Simulation summary

Within hybrid DFT (HSE06), LiTiSiO4 (P4_122) is found to have a computed band gap of 2.9 eV.
Within hybrid DFT (HSE06), MnGeO4 (Pbcn) is found to have a computed band gap of 3.7 eV.